DFT results

Compound	Case	Method	Remark	Result
hydroxyl-covered (0001) face of alpha-Al2O3 bearing 15.3 bridged OH groups per square nanometre	surface O atom (bonded to 2 Al, and to Si of the adsorbate; accepting an H bond from O; 0.2 Å above the adsorbate-free surface's top heavy atom) beside the adsorbed product of the step O-H* + SiMe3Cl → O-SiMe3* + HCl, at a coverage of 0.73/nm²	PBEsol ΔSCF on r2SCAN+rVV10 geometries	its lab check passed, but had no case like this; the product may have lower forms	O 1s BE (vs. E_vac of the adsorbate-free surface, one-point calibration to experiment) 534.99 eV; ΔE_B(O 1s) relative to the substrate line 0.64 eV
monoclinic HfO2(-111) hydroxylated to 2.3 bridged and 2.3 terminal OH groups/nm²	O atom (bonded to H and C, and to Hf of the surface; donating an H bond to O) of intact adsorbed BuOH, at a coverage of 0.76/nm²	r2SCAN ΔSCF on r2SCAN+rVV10 geometries	its lab check passed, but had no case like this	O 1s BE (vs. E_vac of the adsorbate-free surface, one-point calibration to experiment) 537.94 eV; ΔE_B(O 1s) relative to the substrate line 2.73 eV; O 1s initial-state shift vs. the substrate line 1.34 eV; ΔBE_final(O 1s) vs. substrate peak 1.39 eV
α-cristobalite SiO2(101) with 4.9 single silanols per nm²	surface O atom (bonded to H and Si, and to Ta of the adsorbate; level with the adsorbate-free surface's top heavy atom) beside the adsorbed product of the step O-TaCl4* + AlMe3 → O-TaMeCl3* + AlMe2Cl (earlier: TaCl5 binds at O-H and loses Cl as HCl), coverage 0.61 per nm²	r2SCAN ΔSCF on r2SCAN+rVV10 geometries	its lab check passed, but had no case like this; the product may have lower forms	O 1s BE (vs. E_vac of the adsorbate-free surface, one-point calibration to experiment) 539.14 eV; ΔE_B(O 1s) relative to the substrate line 1.17 eV; O 1s initial-state shift vs. the substrate line 1.06 eV; ΔBE_final(O 1s) vs. substrate peak 0.11 eV
bare RuAl(110)	O atom (in Cl2MoO2; bonded to Mo, and to Al and 2 Ru of the surface) of reacted MoO2Cl2 (split into Cl2MoO (on Al and Ru) and O (on Al and Ru)), coverage 1.00 per nm²	RPBE ΔSCF on r2SCAN+rVV10 geometries	its lab check passed, but had no case like this; other products may be lower	Fermi-referenced O 1s XPS binding energy calibrated to a single measured peak 530.13 eV